Simulation summary

Q: What does HSE06 on r²SCAN geometries give for an H atom (neighbours Zn at 1.78 Å (which has 4 O), In at 1.81 Å (5 O); nearest O at 2.22 and 2.45 Å) at interstitial H (charge -1; as H on metal; nearest metals Zn at 1.8 Å, In at 1.8 Å, Ga at 2.3 Å, Zn at 2.6 Å and In at 3.5 Å) in non-crystalline In–Ga–Zn oxide with [In]:[Ga]:[Zn] = 3:1:2 (remark: such values missed their lab check, which had only other elements; a learned potential made the glass; usually not the lowest form at this charge)?
A: The quadrupole coupling C_Q of ²H is 0.049 MHz and the field-gradient asymmetry η is 0.78.

Q: What does HSE06 on r²SCAN geometries give for an H atom (neighbours Zn at 1.71 Å (which has 4 O), In at 1.93 Å (6 O); nearest O at 2.53 and 2.61 Å) at interstitial H (charge -1; as H on metal; nearest metals Zn at 1.7 Å, In at 1.9 Å, Zn at 2.4 Å, In at 3.1 Å and Ga at 3.5 Å) in amorphous InGaZnO₄ (remark: such values missed their lab check, which had only other elements; a learned potential made the glass; usually not the lowest form at this charge)?
A: The quadrupole coupling C_Q of ²H is 0.074 MHz and the field-gradient asymmetry η is 0.08.